Calculated properties

Ca2Pt (Pnma, orthorhombic)
functional: r2SCAN
formation energy: -0.81 eV per atom

TaCo5 (Pmmn, orthorhombic)
functional: r2SCAN
shear modulus of elasticity: 87 GPa
elastic modulus: 229 GPa

Y10Rh3Pd27 (I4, tetragonal)
functional: r2SCAN
shear modulus of elasticity: 56 GPa
elastic modulus: 149 GPa

LiAg3Ge2O6 (P63/mcm, hexagonal)
functional: r2SCAN
mass density: 6.88 g/cm³
E_hull (compound itself excluded from the hull): -59 meV/atom
cohesive energy: 4.25 eV per atom

Ca2AcPI4 (P21/m, monoclinic)
functional: r2SCAN
average volume per atom: 39.8 Å³/atom

Ba12CoMo11O48 (C2)
functional: r2SCAN+U
shear modulus of elasticity: 25 GPa
elastic modulus: 66 GPa

Hf2N2Po (C2/c)
functional: r2SCAN
average volume per atom: 19.2 Å³/atom

Zr2WC3 (C2/m, monoclinic)
functional: r2SCAN
formation energy: -0.65 eV per atom

Mg10(CN2)9BrCl (P2/m)
functional: r2SCAN+rVV10
formation energy: -0.86 eV per atom

Be2B2O5 (Pbcn, orthorhombic)
functional: r2SCAN
theoretical E_gap: 6.18 eV

MgVO2 (Fd-3m, cubic)
functional: HSE06
average volume per atom: 9.6 Å³/atom

Nb2Ni5Cu (P4/mmm, tetragonal), temperature: 1600
functional: PET-MAD, by classical dynamics at 300 K
α_L(300 K) from MD with a universal MLIP: 10.7 ppm/°C

Mg4ZrN4 (P-1, triclinic)
functional: r2SCAN
theoretical E_gap: 1.86 eV

KZnH3 (C2/c, monoclinic)
functional: r2SCAN
average volume per atom: 17.3 Å³/atom

InGaTeO6 (P321)
functional: r2SCAN
formation energy: -1.63 eV per atom

PdAl2O4H (P63/mmc, hexagonal)
functional: r2SCAN
bulk modulus B: 209 GPa